Simulation summary

- HfZrO (space group P3m1): DFT-PBEsol ΔEf -1.9 eV per atom
- Zn3Se2Te (space group I-4m2): DFT-PBEsol conduction-band effective mass 0.09 m_0
- La2AgCu (space group Pmc21), (110) surface plane, 3.7 Å film: WC E_vac − EF 3.0 eV
- TiMo2Mn (space group F-43m), Fe substituting for Mn, 1 in 8: DFT-PBEsol electronic DOS in a window of about ±0.4 eV centered on the Fermi energy 0.685 states/eV per atom
- HfZr2Ti2N5 (space group I4mm): PBEsol+DMFT largest long-lived d-shell local moment in the paramagnetic state 0.161 μ_B, highest instantaneous on-site magnetic moment of the d electrons 1.458 μ_B
- ScBiGa4Al2N8 (space group Pm): DFT-PBEsol optical absorption threshold at 10 per micron 1.721 eV, power reflection coefficient at 589 nm 22.06 %, RI at 589 nm 2.639, imaginary refractive index (589 nm) 0.549, RI at 193 nm 2.003, imaginary refractive index (193 nm) 1.925
- InBiO2 (space group R-3m), Pb(In), 1 in 7: hybrid DFT (HSE06) electronic DOS in a window of about ±0.4 eV centered on the Fermi energy 0.104 states/eV per atom
- BaIr8P4 (space group I4/m): PET-OMat-S (machine-learned potential) bulk modulus K 199 GPa
- NiB4 (space group R-3m): PET-OMat-S (machine-learned potential) V/N 7 Å³ per atom
- Ta2MoO6 (space group P42/mnm): r2SCAN+rVV10 V/N 12 Å³ per atom
- MoPtPd (space group Imm2): DFT (r2SCAN) ΔEf -0.3 eV per atom
- Os2SiGe (space group P21): DFT-PBEsol (remark: doubtful) hole effective mass (harmonic mean over directions) 1.014 m_0